hybrid DFT (HSE06) predicts that the Na_Mg-Ga_Mg associate in rocksalt magnesium oxide (charge -1, spin 1/2, about C2v symmetry, nucleus: Mg with 6 O at 2.07 to 2.14 Å, 4.15 Å from the atom with the most spin, mean of 2 alike) (remark: this charge is never the stable one) has a quadrupole coupling eQVzz/h of ²⁵Mg of -1.63 MHz, a field-gradient asymmetry η of 0.01, a net spin on the atom (in its Voronoi cell) of 0.009 electrons, a net s spin on the atom (in its PAW sphere) of 0.003 electrons, a net p spin on the atom (in its PAW sphere) of 0.002 electrons and a net d spin on the atom (in its PAW sphere) of 0.001 electrons.
hybrid DFT (HSE06) predicts that Cl on O's site next to Mg on Zr's site in monoclinic ZrO2 in P21/c (charge -2, spin 1/2, on the O site with 3 Zr at a mean 2.09 Å, about C1 symmetry, nucleus: Mg with 5 O at 1.97 to 2.25 Å and 1 Cl at 2.35 Å, part of the defect, 4.63 Å from the atom with the most spin) has a quadrupole coupling eQVzz/h of ²⁵Mg of -5.50 MHz, a field-gradient asymmetry η of 0.85 and a net spin on the atom (in its Voronoi cell) of 0.000 electrons.
PBEsol on HSE06 geometries predicts that Mg_Ge in hexagonal germanium dioxide (charge -1, spin 1/2, about C2 symmetry, nucleus: Mg with 4 O at 1.87 to 1.97 Å, part of the defect, 1.96 Å from the atom with the most spin) has a quadrupole coupling eQVzz/h of ²⁵Mg of 13.3 MHz and a net spin on the atom (in its Voronoi cell) of -0.006 electrons.
hybrid DFT (HSE06) predicts that the V_Al-Mg_Al associate in wurtzite aluminum nitride (charge -1, spin 3/2, about Cs symmetry, nucleus: Mg with 4 N at 2.00 to 2.03 Å, part of the defect, 2.02 Å from the atom with the most spin) (remark: the sign means little, as η is near 1) has a quadrupole coupling eQVzz/h of ²⁵Mg of -3.81 MHz and a field-gradient asymmetry η of 0.91.